Simulation summary

compound	symmetry	system	method	remark	result
CuGeK	P2₁3	-	r2SCAN	-	shear modulus 16 GPa; elastic modulus 43 GPa
KLa₃NiPtTe₃	P3̄m1	-	r2SCAN+D4	-	cell volume per atom 31.1 Å^3/atom
YPtAl2	Cmcm	-	r2SCAN	-	density ρ 7.38 g cm⁻³; E_compound − E_competing phases -29 meV per atom; atomization energy per atom 5.33 eV atom⁻¹; DOS at the Fermi level 0.33 per eV per atom
Be8Se3S5	Cm	(310) surface	r2SCAN	-	γ_surf 0.55 J/m²
Cr₄La₁₁N₂₀Th	P4	-	PBEsol	-	shear modulus 74 GPa; elastic modulus 189 GPa
C₃Mg₂N₇Sc₂Zr₆	Pmmm	-	r2SCAN	-	total magnetic moment per atom 0.00 μB/atom
CdCs₃₀Ge₃₂	P2	-	HSEsol	-	calculated smallest direct gap 1.50 eV; calculated band gap including spin-orbit coupling 1.46 eV; density ρ 4.29 g cm⁻³; E_compound − E_competing phases 13 meV per atom
Sc₂Te	C2/m	-	r2SCAN+rVV10	the magnetic order is undecided	maximum on-site magnetic moment 0.25 Bohr magnetons; spontaneous magnetization 0.00 T; magnitude of the spin polarisation P at the Fermi energy 0.00 %; magnetic energy difference ΔE = E_other − EFM (lowest-energy other order) -2 meV per magnetic atom
La2Si	P-62m	-	r2SCAN	-	total magnetic moment per atom 0.00 μB/atom
MoO₄₈Sn₁₆TaZr₆(101̄1)	P3̄1m	-	r2SCAN	-	γ_surf 1.24 J/m²
As₈GaO₃₂Sc₇	Cmm2	no spin	r2SCAN	-	cell volume per atom 11.4 Å^3/atom
Nb5MoC6	Cmcm	-	r2SCAN	-	calculated energy band gap 0.00 eV
ordered Zn₂PBr₀.₅Cl₀.₅	I4̄2m	face: (0 0 1)	r2SCAN	-	relative area of the {001} form in the equilibrium morphology 28 %
Ni2ReTe6	P-31m	-	LDA	-	shear modulus 26 GPa; elastic modulus 68 GPa
Bi₅Ir₃Mo₁₂O₄₈	R3	-	r2SCAN	-	cell volume per atom 20.3 Å^3/atom
Cu₂Er₅Pd₂(109)	I4/mmm	-	r2SCAN	-	E_vac − EF 3.34 eV